First-principles data

HSE predicts that Cd4TeS3 (R3m) has a theoretical electronic band gap of 0.67 eV.

r²SCAN gives orthorhombic SrAl2(PO4)2F2 (P212121, orthorhombic) a theoretical electronic band gap of 6.32 eV.